Simulation summary

a-WO3 (4.1 OH/nm², model of W native oxide) vs. a-SiO2 (4.1 OH/nm²), initial uptake of bis(cyclopentadienyl)dihydridomolybdenum with no inhibitor, precursor gas at 10 Pa
functional: transition-state theory on rev-vdW-DF2//r2SCAN+rVV10 (no better than guessing on published processes)
remark: this method missed its lab check on sticking probabilities; first steps on ideal surfaces, not a film's selectivity; one patch of a glass that a learned potential made; the slab has a lower form; this approach missed its lab check on selectivity; uptake on SiO2 may be too high
log10 of the uptake rate ratio, surface-oxidized W versus SiO2, 350 °C: 2.0